Within PBEsol on r2SCAN geometries, interstitial Cd in TaC (Fm-3m) (remark: not checked against measurements; it pushes an atom of C off its site) is found to have a solution energy of Cd relative to bulk Cd of 11.80 eV.

Within optB86b-vdW on r2SCAN geometries, an yttrium dopant on a titanium site ($\mathrm{Y_{Ti}}$) in titanium aluminum carbide (Ti$_{2}$AlC) (P6$_{3}$/mmc) (remark: not checked against measurements) is found to have a solution energy of Y relative to bulk Y and bulk Ti of 1.75 eV.

Within optB86b-vdW on r2SCAN geometries, a silver dopant on a silicon site ($\mathrm{Ag_{Si}}$) in rhodium silicide (RhSi) (Pnma) (remark: not checked against measurements) is found to have a solution energy of Ag relative to bulk Ag and bulk Si of 3.27 eV.

Within PBEsol on r2SCAN geometries, an Ta atom inserted into amorphous Ru$_{50}$Ti$_{50}$ (initially placed in the largest voids and relaxed, averaged over sites) (remark: not checked against measurements; a learned potential made the glass) is found to have a solution energy referenced to bulk Ta of 0.60 eV and an E$_{sol}$(TS) of the lowest-barrier hop, ref. bulk Ta of 1.70 eV.

Within optB86b-vdW on r2SCAN geometries, a bismuth dopant on a niobium site ($\mathrm{Bi_{Nb}}$) in niobium nitride (Nb$_{2}$N) (P$\bar{3}$1m) (element-rich limits at μ$_{i}$ = μ$_{i}$(pure element) or where a vacancy formation energy reaches zero, other compounds neglected) (remark: not checked against measurements) is found to have a solution energy of Bi under Nb-rich conditions, relative to bulk Bi of 4.69 eV and a solution energy of Bi under N-rich conditions, relative to bulk Bi of 3.12 eV.

Within r²SCAN, Ta interstitial in hydrogenated amorphous silicon carbonitride (a-SiCN:H, 39 at.% H) (total cell charge 0, mean over cells of the lowest-energy site) (remark: not checked against measurements; the glass is a bond-switching model) is found to have a solution energy referenced to bulk Ta of 2.10 eV and a formation energy with μ_Ta set to the energy of an isolated Ta atom of -5.82 eV.

One S atom captured by the O monovacancy in ruthenium oxide (RuO$_{2}$) (P4$_{2}$/mnm) (S coordinated by 3 Ru and 1 O, vacancy formation energy included, S referenced to S$_{2}$ gas and removed O to elemental O) was studied in r2SCAN+rVV10 on rescaled r2SCAN geometries (remark: not checked against measurements; run without spin, though r2SCAN would give the crystal moments), where its E$_{sol}$ (no ZPE) equals 2.30 eV and its ΔE$_{sol}$ (with r2SCAN ZPE correction) equals 2.36 eV.

Within r2SCAN+rVV10 on rescaled r2SCAN geometries, the oxygen interstitial ($\mathrm{O_{i}}$) in Ti$_{2}$CN (I4$_{1}$/amd) (most stable site, O takes a site of N and pushes that atom out, O next to 6 Ti and 1 C, one N atom moved from its own site to a site of C, host C displaced off the lattice sites, O taken from O2 gas) (remark: not checked against measurements; the lowest interstitial has a host atom off its site, which may take a high barrier to reach; in the undisturbed crystal it would dissolve less, bind to vacancies much more strongly and perhaps move faster) is found to have an E$_{sol}$ (no ZPE) of 0.67 eV and a ΔE$_{sol}$ (with r2SCAN ZPE correction) of 0.69 eV.

Within PBEsol on r2SCAN geometries, an extra W atom in amorphous SiO2 (charge +2, Fermi level at mid-gap, mean over cells' lowest sites) (remark: not checked against measurements; a learned potential made the glass; this method may prefer other sites) is found to have a solution energy referenced to bulk W of 7.45 eV and a formation energy with μ_W set to the energy of an isolated W atom of -1.69 eV.

The germanium interstitial ($\mathrm{Ge_{i}}$) in tantalum boride (TaB$_{2}$) (P6/mmm) was studied in optB86b-vdW on r2SCAN geometries (remark: not checked against measurements; it pushes an atom of B off its site), where its solution energy of Ge relative to bulk Ge equals 9.60 eV.

A platinum dopant on a nickel site ($\mathrm{Pt_{Ni}}$) in Ni-Al compound Ni$_{2}$Al$_{3}$ (P$\bar{3}$m1) (element-rich limits at μ$_{i}$ = μ$_{i}$(pure element) or where a vacancy formation energy reaches zero, other compounds neglected) was studied in PBEsol on r2SCAN geometries (remark: not checked against measurements), where its solution energy of Pt under Ni-rich conditions, relative to bulk Pt equals -0.72 eV and its solution energy of Pt under Al-rich conditions, relative to bulk Pt equals -2.28 eV.

Within r²SCAN, B trapped at a vacancy of Ta in Ta2C (P-3m1) (B next to 1 C and 4 Ta, including the vacancy's formation, B taken from α-rhombohedral B, removed Ta referred to the pure element) (remark: not checked against measurements) is found to have an E$_{sol}$ (no ZPE) of 4.30 eV.

One He atom in borosilicate glass with four B to 15 Si (modelled as Si30B8O72) (at one cell's lowest site, centred 3.09 Å from the nearest atom of the undisturbed glass, closest contact He to O 3.10 Å) was studied in r2SCAN+rVV10 (remark: not checked against measurements; the glass is a bond-switching model), where its dissolution energy (referenced to the free gas, negative if favorable) equals -0.04 eV and its zero-point vibrational energy (ZPVE) correction to the solution energy equals 0.01 eV.

Within PBEsol on r2SCAN geometries, a calcium dopant on an aluminum site ($\mathrm{Ca_{Al}}$) in Pt-Al compound PtAl$_{2}$ (Fm$\bar{3}$m) (remark: not checked against measurements) is found to have a solution energy of Ca relative to bulk Ca and bulk Al of 1.11 eV.

Within optB86b-vdW on r2SCAN geometries, a calcium dopant on an aluminum site ($\mathrm{Ca_{Al}}$) in titanium aluminum nitride (Ti$_{2}$AlN) (P6$_{3}$/mmc) (remark: not checked against measurements) is found to have a solution energy of Ca relative to bulk Ca and bulk Al of 2.72 eV.

Within RPBE on rescaled r2SCAN geometries, one Br atom captured by the Al monovacancy in Ru-Al compound Ru$_{2}$Al$_{3}$ (I4/mmm) (lowest-energy V_Al site, Br coordination: 5 Ru + 5 Al, incl. E$_{f}$(V_Al), μ_Br from Br$_{2}$(g), μ_Al from pure Al) (remark: not checked against measurements) is found to have an E$_{sol}$ (no ZPE) of 3.51 eV and a ΔE$_{sol}$ (with r2SCAN ZPE correction) of 3.54 eV.